Calculated properties

CeCm3N4 [Cmmm] by DFT-r2SCAN → formation enthalpy with spin-orbit coupling -1.605 eV per atom, D(E_F) with spin-orbit interaction 0.45 per eV per atom
Gd3Cu2CmO8 [P4mm] by DFT-r2SCAN → formation enthalpy with spin-orbit coupling -2.835 eV per atom, D(E_F) with spin-orbit interaction 0.26 per eV per atom
CmIr2P2 [P4/nmm] by DFT-r2SCAN → formation enthalpy with spin-orbit coupling -1.014 eV per atom, D(E_F) with spin-orbit interaction 0.37 per eV per atom
RbAgCmTe3 [Cmcm] by r2SCAN+rVV10 → formation enthalpy with spin-orbit coupling -1.027 eV per atom, D(E_F) with spin-orbit interaction 0.48 per eV per atom
CmCrPo2O [C2/m] by DFT-r2SCAN → formation enthalpy with spin-orbit coupling -1.400 eV per atom, D(E_F) with spin-orbit interaction 0.31 per eV per atom
Rh2Cm5O12 [C2/m] by DFT-r2SCAN → formation enthalpy with spin-orbit coupling -2.678 eV per atom, D(E_F) with spin-orbit interaction 0.41 per eV per atom
PaCm2O6 [Immm] by DFT-r2SCAN → formation enthalpy with spin-orbit coupling -3.637 eV per atom, D(E_F) with spin-orbit interaction 0.30 per eV per atom
EuCmO4 [R-3m] by DFT-r2SCAN → formation enthalpy with spin-orbit coupling -2.867 eV per atom, D(E_F) with spin-orbit interaction 0.61 per eV per atom